K2CoF5 [P4/mmm] by r²SCAN+U -> net magnetization 0.00 μ_B/atom
monoclinic Cr1 K2 Te2 [C2/m] by r2SCAN -> net magnetization 0.80 μ_B/atom